First-principles data

## CrFeAs (P-62m)
DFT (LDA) results
remark: not the ground state; doubtful: it includes the strain energy of another functional's geometry
formation energy per atom: -0.02 eV atom⁻¹

## Cd4HgS5 (I-4m2), +4.5% shear strain between [100] and [001]
DFT-PBE results
direction-averaged hole mass m_h (harmonic mean): 0.264 m_e
strain energy per atom: 4.212 meV atom⁻¹
shearing stress (τ): 1.147 GPa

## SeTeV, 2D form, uniaxially strained by +3% along a shortest lattice vector
DFT-PBE results
theoretical VBM–CBM gap: 0.26 eV

## S8TaW3 (Cm, no. 8), (100)-plane biaxial strain: +2%, cell clamped out of plane
PBE+D3(BJ) results
strain energy per atom: 11.57 meV atom⁻¹
avg. in-plane stress (+ = tension): 5.356 GPa

## CuNiZn2 (Pmmm, no. 47), (010) plane strained biaxially by +2.4%
DFT-r2SCAN results
cell volume per atom: 12.0 A^3/atom

## In3Ga2N5 (R3m)
DFT-PBE results
a-axis lattice constant: 3.429 Å
lattice parameter c: 42.24 Å
density: 6.417 g/cm^3
avg. NN distance r_NN: 2.048 Å

## tetragonal CuI, +2% [110] uniaxial strain
DFT (LDA) results
lowest optical-branch frequency at the BZ center (negative for an imaginary mode): 35.49 cm^-1

## Co3Ni2Si10 (Immm), +2.4% uniaxial strain along [100], other dimensions held
DFT-PBE results
theoretical VBM–CBM gap: 0.00 eV